(11-20) rhombohedral IrSrZn<sub>2</sub> surface in #166, thickness t = 4.3 Å by PBEsol → computed energy band gap 0.00 eV
(001) tetragonal Ba<sub>2</sub>CoN<sub>2</sub> surface in #139, thickness t = 19.0 Å by PBEsol → specific surface energy 0.46 J m-2
BC8 Si, chromium on a lattice site, substituted fraction x = 1/64 by r2SCAN → lattice parameter along the a axis 6.639 Å, mean dopant–neighbour distance over the 4 closest atoms 2.442 Å, per-atom volume change ΔV/V<sub>0</sub> -0.356 %
tetragonal O<sub>5</sub>Sr<sub>2</sub>Ti<sub>2</sub> in #123, neutral strontium vacancy (8-fold site), relative to the pure elements, supercell of 36 atoms by r2SCAN+SOC (remark: doubtful: it includes the strain energy of another functional's geometry) → defect formation enthalpy ΔH<sub>f</sub> 3.55 eV